Calculated properties

gaseous RuCp(dmpd), name: (cyclopentadienyl)(2,4-dimethylpentadienyl)ruthenium
functional: ωB97M-V//ωB97X-D3(BJ)
remark: the ion is at best metastable
ruthenium 4d content of the orbital containing the added electron in the rearranged negative ion: 50 %
carbon 2p content of the orbital containing the added electron in the rearranged negative ion: 38 %
ruthenium 5s content of the orbital containing the added electron in the rearranged negative ion: 6 %
root-mean-square (RMS) radius of the attached electron's orbital in the structurally rearranged anion: 2.0 Å